Computed values

r2SCAN meta-GGA predicts that Na6HgCl8 (sodium mercury chloride) (Fm-3m) has a mean electron effective mass of 0.69 electron masses. r2SCAN meta-GGA predicts that the Mn-Pd-Cu compound MnPd9Cu2 (P4/mmm) has an elastic constant (C11) of 211 GPa, an elastic constant (C12) of 151 GPa, an elastic constant (C13) of 153 GPa, an elastic constant (C33) of 212 GPa, an elastic constant (C44) of 83.0 GPa and an elastic constant (C66) of 78.4 GPa. r2SCAN meta-GGA gives KCu3Se2 (potassium copper selenide) (C2/m) an electron density of states mass of 0.20 m_e, an effective density of conduction states at 300 K of 2.3e+18 per cm³, a distance to the next conduction band of 0.83 eV, a hole mass of 0.70 m_e, a hole density of states mass of 2.7 m_e and an effective density of valence states at 300 K of 1.1e+20 per cm³. r2SCAN meta-GGA predicts that the Li-Au-Zn compound LiAu2Zn2 (C2/m) has an interband ε2 (3 eV) of 7.9 and an interband ε2 (5 eV) of 3.8. r2SCAN meta-GGA gives ErNiP (P63/mmc) a shear modulus of 70.6 GPa, a Young's modulus of 181 GPa, a Poisson ratio of 0.28, a density of 8.72 g/cm³, a hydrostatic bulk modulus of 133 GPa and a universal anisotropy index of 0.24. r2SCAN+rVV10 gives InGaThBr6 (indium gallium thorium bromide) (P-31c) an electron density of states mass of 20 m_e, an effective density of conduction states at 300 K of 2.3e+21 per cm³, a distance to the next conduction band of 0.00 eV, a hole mass of 1.1 m_e, a hole density of states mass of 1.2 m_e and an effective density of valence states at 300 K of 3.2e+19 per cm³. r2SCAN meta-GGA predicts that NaHfAsSe (R3m) has a hole mass (in the ab plane) of 0.26 m_e and a hole mass (along c) of 4.9 m_e. r2SCAN+U predicts that Mn2V3W(PO4)6 (P1) has a mean Bader charge (Mn) of 1.63 e, a mean Bader charge (V) of 2.08 e, a mean Bader charge (W) of 3.00 e, a mean Bader charge (P) of 3.90 e and a mean Bader charge (O) of -1.50 e.